Si2Cl6 on a suspended single layer of WSe2, adsorbed as the whole molecule, 0.66 per square nanometre
functional: r2SCAN+rVV10
minimum non-bonding separation of adsorbate Cl from surface Se: 3.81 Å
largest change in silicon-silicon bond length on adsorption: 0.032 Å
maximum change in Si–Cl bond length upon adsorption: 0.002 Å